First-principles data

Formula & Case & Method & Remark & Bond dissociation energy at 0 K [eV] \\
\hline
the gas-phase dissociation TaHCl3 → TaCl3 + H & - & B2GP-PLYP-D3(BJ)//ωB97X-D3(BJ) & not checked against measurements; a ground state's spin is unsure & 2.78 \\
gas-phase dissociation GaMe(NH2)2 → Ga(NH2)2 + CH3 & - & B2GP-PLYP-D3(BJ)//ωB97X-D3(BJ) & not checked against measurements & 3.32 \\
H atom loss from gaseous Si2H4 to form Si2H3 & parent molecule: disilene & ωB97M-V//ωB97X-D3(BJ) & not checked against measurements & 3.28 \\
I atom loss from gaseous TeHI to form TeH & - & PBE0-D3(BJ)//ωB97X-D3(BJ) & not checked against measurements & 1.65 \\